[DD-r²SCANH] beta-Si3N4 (P63/m), -1% uniaxial strain along [0001]: calculated band gap = 7.18 eV; vs measured: unstrained Si3N4 (amorphous): band gap = 5.0 eV (298 K)
[DFT-r2SCAN] LuPSeZr (R3m), using the ScZrPSe cell parameters: product of resistivity and electron mean free path in the ab plane = 33.68 10⁻¹⁶ Ω m², ρ × λ parallel to the c axis = 78.99 10⁻¹⁶ Ω m²
[DFT-PBEsol] NNbO2Sr (I4cm), uniaxial strain ε = -1% along [110]: lowest optical-branch frequency at the BZ center (negative for an imaginary mode) = 93.08 cm-1
[DFT-PBEsol] BaMgSb (I4/mmm) (remark: without LO-TO splitting): highest optical phonon frequency at Γ = 214 cm-1